Computed values

## cleavage of bromine from surface-bound SiBr3Cl, with SiBr2Cl and Br both staying adsorbed, on tetragonal WSi2(112) terminated by silicon
harmonic transition-state theory on r2SCAN+rVV10//rev-vdW-DF2 results
remark: the same calculation in rev-vdW-DF2 missed its lab check on barriers
log₁₀ of the forward rate constant kf (s⁻¹) at 200 °C: 8.0
log₁₀ of the forward rate constant kf (s⁻¹) at 300 °C: 8.8
log₁₀ of the forward rate constant kf (s⁻¹) at 400 °C: 9.3
log10 of the reverse rate constant in s⁻¹ at 300 °C, per site at unit coverages: -7.2
common logarithm of the reaction probability per molecule striking the surface from the gas at 300 °C: -3.9

## Ge(100)-(2×1), with one H on each dimer atom, etch step (*Ge)GeH3 + H(g) → *Ge• + GeH4(g) (H• breaking the last Ge-Ge back bond; once the site has reacted with 2 H2), 1.28 nm² cell
HSE06-D3(BJ)//r2SCAN+rVV10 results
remark: its k-points omit Γ, so the gap may be too wide; may include the relief of strain in an etched pit
calculated gap between the highest occupied and lowest unoccupied levels of the thin slab, surface states included, after the step and loss of any gaseous product: 0.80 eV
position of the slab's highest occupied electronic level after the step and loss of any gaseous product (vacuum level set to zero): -4.84 eV
lowest unoccupied energy level of the slab relative to vacuum after the reaction step and removal of any gaseous product: -4.04 eV

## HfF4(100) with a single extra HfF4 formula unit, reaction Hf* + F* + Hhfac(g) → Hf(hfac)* + HF(g) at the added Hf atom (originally bonded to 6 F), surface area of 1.52 nm² per cell
RPBE//r2SCAN+rVV10 results
remark: not checked against measurements
reaction energy of the ligand's uptake: 0.07 eV

## amorphous HfO2 with 6.7 OH per 100 Å² of surface, reaction WF6 → WF5* + F*, A = 1.19 nm² per cell
HSE06-D3(BJ)//r2SCAN+rVV10 results
remark: not checked against measurements; one patch of a glass that a learned potential made; other bonds change too
reaction energy from the separated reactants to the adsorbed products, with the surface annealed: -2.11 eV

## gas-phase dissociation Hdmae → CH2NMe2 + CH2OH, parent molecule: 2-dimethylaminoethanol
r2SCAN-D4//ωB97X-D3(BJ) results
remark: not checked against measurements
bond dissociation energy at 0 K: 3.02 eV

## 4H-silicon carbide (P63mc, No. 186), fluorine–titanium defect pair (F_C–Ti_Si), 4H structure, charge state +3, defect point group C1
r2SCAN results
shortest F–Si bond length at the defect: 1.908 Å
total magnetic moment (spin contribution): 0 μB

## one Mo adatom on H/Si(100)-(2×1) with H–Si–Si–H dimers
r2SCAN+rVV10 results
nearest-neighbour distance to Si at the saddle point for the most facile hop: 2.43 Å
vertical distance above the clean surface's outermost atom at the saddle of the minimum-barrier hop: -1.52 Å
absolute Hirshfeld spin moment of the adatom at the saddle point of the easiest hop: 3.04 μB

## Cu2O(100) with 5.6 bridging OH per nm² (a model of copper's native oxide), reaction [C6H6N]* + HfCl4 → Cl* + [C6H6N]HfCl3 at a full inhibitor layer of aniline (bound by aniline + OH* → C6H6N* + H2O; 4.2 per nm²), 1.43 nm² cell, gas at 10 Pa
transition-state theory on HSE06-D3(BJ)//r2SCAN+rVV10 results
remark: not checked against measurements; from a constrained structure, not a true saddle; in the adsorbed product the ligand only bridges to the surface; with estimated vibrations
log10 of the net turnover frequency in s⁻¹ at 150 °C, neglecting competing reactions: -12.7
log10 of the net turnover frequency in s⁻¹ at 250 °C, neglecting competing reactions: -10.3
log10 of the net turnover frequency in s⁻¹ at 350 °C, neglecting competing reactions: -8.7

## amorphous mixed oxide of indium, gallium and zinc in the atomic proportions 3:1:2, O atom (bonded to 1 In, 1 Ga and 1 Zn; 3.26 Å from the defect) at an O vacancy holding one H (charge +1; as H on metal; the missing O was bonded to 3 In; nearest metals In at 2.1 Å, In at 2.2 Å, In at 2.6 Å, Zn at 3.3 Å and Zn at 3.5 Å)
LAK on r2SCAN geometries results
remark: such values missed their lab check; a learned potential made the glass
oxygen-17 quadrupolar coupling C_Q: 4.70 MHz

## In-site-doped InP (F-43m) with 3.1×10²⁰ Be atoms per cm³ (1.56% of that sublattice), ordered neutral dopants, r2SCAN+rVV10 lattice parameters of the pristine host, spin-orbit coupling neglected
r2SCAN results
remark: not checked against measurements
calculated undoped band-gap energy Eg0: 1.076 eV

## B1 magnesium oxide, lithium interstitial, charge state +1
PBEsol results
shortest Li–O distance around Li (×4): 1.78 Å
Li–O bond-stretching force constant (4 nearest O neighbours): 5.4 eV/Å²
shortest Li–Mg distance around Li (×4): 2.07 Å
Li–Mg bond-stretching force constant (4 nearest Mg neighbours): 5.7 eV/Å²

## clean Nb(110) surface, etch step HCl(g) → Cl (on 3 Nb) + H (on 3 Nb) (HCl breaking its H-Cl bond), surface area of 1.23 nm² per cell
rev-vdW-DF2//r2SCAN+rVV10 results
remark: not checked against measurements
energy of reaction, separated reactants to product: -3.40 eV

## one Mo atom on free-standing pristine monolayer InSe, where it lands
r2SCAN+rVV10 results
remark: this method missed its lab check
atom-to-midplane distance of the sheet: 4.36 Å

## IGZO (InGaZnO4) (P2/m, No. 10), selenium substitutional on oxygen, ordered cations, at the O site with nearest neighbours 2 Ga + 2 Zn (d_avg = 2.03 Å), spin moment 0 μB in the +2 charge state and 1 μB in the +1 charge state
HISS results
remark: one charge is never the lowest (negative U); such values missed their lab check
Franck–Condon shift dFC in charge state +2, from the geometry of charge state +1: 2.20 eV

## Si3Ge (P-4m2) doped with indium to 7.5×10²⁰ cm⁻³ (2.08% of the silicon sites), ordered alloy, periodic array of neutral dopants, site beside 2 Si and 2 Ge, at the undoped r2SCAN lattice, site symmetry mm2, no spin-orbit coupling
TASK on r2SCAN geometries results
remark: the same calculation in HSE06 missed its lab check; another form is close in energy, and other methods may prefer it
plasma effective mass of holes (undoped host, rigid bands, same carrier density): 0.315 m_e
unscreened intraband plasma energy ħω_p of the dopant-free host with the Fermi level rigidly shifted to the same hole density: 1.82 eV

## zinc-blende gallium antimonide, fluorine substitutional on antimony, charge state 0, optimized geometry with off-center F, similar to an interstitial-vacancy complex
PBEsol (partly with r2SCAN force constants) + T-matrix and Boltzmann transport results
remark: the same calculation in r2SCAN missed its lab check; from a small supercell, whose images affect the defect strongly; the host's gap nearly or wholly closes in this functional; sensitive to a small gap between the defect's levels
κL at 300 K with 1 × 10¹⁷ defects/cm³: 29.8 W m⁻¹ K⁻¹
phonon thermal conductivity at 300 K and a defect density of 1 × 10¹⁸ cm⁻³: 28.4 W m⁻¹ K⁻¹
lattice thermal conductivity at 300 K for a defect concentration of 1 × 10¹⁹ cm⁻³: 21.5 W m⁻¹ K⁻¹
lattice thermal conductivity (LTC) with 1 × 10^20 defects/cm^3 at T = 300 K: 10.2 W m⁻¹ K⁻¹
phonon heat conductivity for 1 × 10²¹ defects per cubic centimeter at 300 K: 3.46 W m⁻¹ K⁻¹

## beta-silicon nitride (P63/m, No. 176), germanium–vacancy defect pair (Ge_Si–V_N), charge 0, spin 1/2, on the N site with 3 Si at a mean 1.73 Å, about Cs symmetry, nucleus: Si with 3 N at 1.72 to 1.74 Å, with the most spin
r2SCAN on HSE06 geometries results
remark: the isotropic part lacks core polarization
isotropic hyperfine interaction with the ²⁹Si nucleus: -574 MHz
²⁹Si dipolar hyperfine coupling T (A∥ = a_iso + 2T): -36.2 MHz

## short-circuited SrVO3/PbZr0.5Ti0.5O3/SrVO3 (001) capacitor with a tetragonal P4mm film and VO2-terminated electrodes, 17 cation planes thick, ending in PbO, ordered alloy, cubic perovskite SrVO3 strained to fit the film, abrupt single-domain model, planes counted from the interface that the polarization points away from
r2SCAN+rVV10 results
remark: not checked against measurements
cation ⟨q_Bader⟩ in cation layer 13: 1.40 e
cation ⟨q_Bader⟩ in cation layer 14: 2.46 e
cation ⟨q_Bader⟩ in cation layer 15: 1.40 e
cation ⟨q_Bader⟩ in cation layer 16: 2.46 e
cation ⟨q_Bader⟩ in cation layer 17: 1.38 e

## N_O defect in a-In-Ga-Zn-O with a cation ratio of In:Ga:Zn = 5:1:3, O site, original bond lengths 1.99 Å (Zn), 2.05 Å (In), 2.09 Å (In)
DD-PBE0 results
remark: a learned potential made the glass; not checked against measurements, and a related check on crystals missed; a single hole may be bound too weakly; one site in one model
effective correlation energy U: 1.31 eV

## La-substituted wurtzite AlN (25% of all cation sites) with neighboring c-plane cation layers filled one by one, lowest unconstrained ferroelectric switching pathway identified for 48 f.u., Al36La12N48 supercell, zero external stress
r2SCAN+rVV10 results
remark: not checked against measurements; the path passes a structure below both polar states
switching barrier Eb: 67.8 meV per formula unit

## a-SiO2 functionalized with OH at 4.1 groups/nm², C atom (in C8H18MoN2; bonded to N and 3 C; C-N 1.44 Å, C-C 1.53 Å) of the adsorbed product of the step O-H* + O-Mo(NtBu)2(NMe2)* → (O)2Mo(NtBu)2* + HNMe2 (earlier: Mo(NtBu)2(NMe2)2 binds at O-H and loses NMe2 as HNMe2), adsorption density 0.69 nm⁻²
HSE06 ΔSCF on r2SCAN+rVV10 geometries results
remark: not checked against measurements; one small patch, and a learned potential made the glass; the surface is metastable, as it has a lower form; the product may have lower forms
core-level C 1s binding-energy shift (relative to C bonded to N and 3 C in gaseous Mo(NtBu)2(NMe2)2): 0.74 eV

## amorphous mixed oxide of indium, gallium and zinc in the atomic proportions 2:2:1, Ga atom (bonded to 4 O; 3.86 Å from the defect) at interstitial H (charge -1; as H on metal; nearest metals Ga at 1.8 Å, Zn at 1.9 Å, In at 2.0 Å, Ga at 3.3 Å and Zn at 3.7 Å)
r2SCAN results
remark: not checked against measurements; a learned potential made the glass; usually not the lowest form at this charge; without the cell's charged background, about 0.2 eV higher per unit of positive charge; with the core hole its sign may differ
initial-state Ga 1s binding energy relative to the average for gallium in the defect-free film: 0.11 eV
initial-state contribution to the Ga 1s binding energy shift, referenced to the same atom with no defect present: 0.00 eV

## interstitial N at the coincidence interface of C54 TiSi2(001) with Ti-terminated TiN(111), one solute atom per 1.38 nm², matched at 7:19 surface cells, rotated by 4.2°, TiN strained by -3.1% and -3.6%, with a the shortest axis and c the longest
PBEsol results
remark: the same calculation in r2SCAN missed its lab check; an idealized interface, with no sites tried inside the TiN; the host has moments that may be an artifact; the interface was relaxed in a higher electronic state; the conductor would break within itself first
change in ideal work of separation per segregant atom, Rice-Wang thermodynamic model, segregant on the TiN fracture surface (negative if embrittling): -0.69 eV

## wurtzite zinc oxide, lanthanum substitutional on zinc, charge state +1, free-carrier scattering neglected, defect concentration 1 × 10²⁰ cm⁻³
HSE06 (partly with r2SCAN force constants) + T-matrix and Boltzmann transport results
remark: the same calculation in r2SCAN missed its lab check on dopants that give free carriers; the defect's scattering is probably a little low
average phonon-defect scattering rate at 1.5 THz due to force-constant changes only: 16 ns⁻¹
average phonon-defect scattering rate at 2 THz due to force-constant changes only: 88 ns⁻¹
average phonon-defect scattering rate at 3 THz due to force-constant changes only: 57 ns⁻¹
average phonon-defect scattering rate at 4 THz due to force-constant changes only: 39 ns⁻¹

## first intermediate in the aqueous cleavage of the Ge-Ge bond of GeH2F-GeH3 (a cluster model of germanium) by HF2⁻, 3 further explicit waters, etchant at 1 mol/L, associative path; at this point: adduct
B3LYP-D4/C-PCM results
length of the Ge–Ge bond to the leaving group: 2.433 Å

## CCH2CH2CCCH2CHC* → CH2CCCH2CHC* + CH2C* on Ir(211)
harmonic transition-state theory on r2SCAN+rVV10//rev-vdW-DF2 results
remark: the same calculation in rev-vdW-DF2 missed its lab check on barriers
log₁₀ of the forward rate constant kf (s⁻¹) at 200 °C: -4.9
log₁₀ of the forward rate constant kf (s⁻¹) at 300 °C: -1.5
log₁₀ of the forward rate constant kf (s⁻¹) at 400 °C: 0.8
log10 of the reverse rate constant in s⁻¹ at 300 °C, per site at unit coverages: -2.7

## Ge-substituted ZrO2 with the tetragonal P42/nmc structure and an Ge cation fraction of 6.25%, in-plane cell vectors of the polar phase's (111) plane scaled by -1% biaxial strain, own orientation of lowest energy, one special quasi-random Zr30Ge2O64 cell
r2SCAN+rVV10 results
ECN(Ge): 4.0
average bond length of Ge: 1.792 Å
ECN(Zr): 6.5
average bond length of Zr: 2.140 Å
ECN(O): 3.0
average bond length of O: 2.101 Å

## HfZrO4 (P21), Cu on Zr's site, an ordered alloy
r2SCAN results
remark: the spin is unsure
number of unpaired electrons in the +3 charge state: 0.0
number of unpaired electrons in the +2 charge state: 1
number of unpaired electrons in the +1 charge state: 2
number of unpaired electrons in the -1 charge state: 2
number of unpaired electrons in the -2 charge state: 1
number of unpaired electrons in the -3 charge state: 0.0

## α-Al2O3 (R-3c), Os on Al's site, net spin 1 μB at charge 0 and 0 μB at charge -1
HISS results
remark: such values missed their lab check
0 K emission peak width (FWHM) for capture of a CBM electron by the 0 charge state: 0.71 eV
PL FWHM (0 K, hole capture, initial charge -1): 0.74 eV

## amorphous GaZnO_x (Ga/Zn = 5/1), O atom (neighbours Ga at 1.85 Å (which has 4 O), Ga at 1.90 Å (4 O), Zn at 2.16 Å (4 O), Ga at 2.17 Å (4 O); 2.48 Å from the defect) at an O vacancy holding one H (charge 0; as H on metal; the missing O was bonded to 2 Ga and 1 Zn; nearest metals Ga at 1.8 Å, Zn at 2.0 Å, Ga at 2.2 Å, Ga at 2.6 Å and Ga at 2.8 Å)
LAK on r2SCAN geometries results
remark: a learned potential made the glass; this form is never the stable one in HSE06
atomic s spin population ρs in the PAW sphere: 0.006 electrons
p-projected spin density integrated over the atomic PAW sphere: 0.033 electrons

## gas-phase electron-impact dissociative ionization InCl3(CO) + e⁻ → Cl⁺ + InCl2(CO) + 2e⁻
CCSD(T)//ωB97X-D3(BJ) results
remark: not checked against measurements
thermodynamic threshold (T = 0 K): 16.75 eV

## Li_i in amorphous Ta2N, geometry-optimized from the largest cavities, site average
RPBE on r2SCAN geometries results
remark: not checked against measurements; a learned potential made the glass; the glass settled further at some sites
E_sol vs. bulk Li: -0.16 eV